DFT results

4H-carborundum, complex of a substitutional Al impurity at the Si site and an interstitial H atom, 4H polytype, charge -1, spin 1/2, on the quasi-cubic site of Si, about Cs symmetry, nucleus: C with 3 Si at 1.85 to 1.87 Å, 1 Al at 1.99 Å and 1 H at 2.06 Å, 2.06 Å from the atom with the most spin, mean of 2 alike
functional: HSE06 hybrid DFT
remark: this charge is never the stable one
¹³C isotropic hyperfine parameter a<sub>iso</sub>: 36.1 MHz
dipolar part of the ¹³C hyperfine interaction, (A∥ − A<sub>iso</sub>)/2: 5.29 MHz
Voronoi spin population of the atom: 0.052 electrons
atomic s spin population ρ<sub>s</sub> (PAW sphere): 0.005 electrons
integrated p spin density inside the atomic PAW sphere: 0.025 electrons